When PuRbSSe (R3m) is calculated with r²SCAN+rVV10, the field gradient Vzz (Rb) is -5.15 ×10²¹ V/m², the field gradient's asymmetry (Rb) is 0.04, the quadrupole coupling size (Rb) is 16.6 MHz, the highest NQR line (Rb) is 8.32 MHz, the field gradient Vzz (Se) is -1.99 ×10²¹ V/m² and the field gradient's asymmetry (Se) is 0.76.

When CoO₅Te₂ (Pbcn) is calculated with r²SCAN+U, the field gradient Vzz (Co) is 8.18 ×10²¹ V/m², the field gradient's asymmetry (Co) is 0.84, the quadrupole coupling size (Co) is 83.1 MHz, the highest NQR line (Co) is 16.5 MHz, the field gradient Vzz (Te) is -48.5 ×10²¹ V/m² and the field gradient's asymmetry (Te) is 0.51.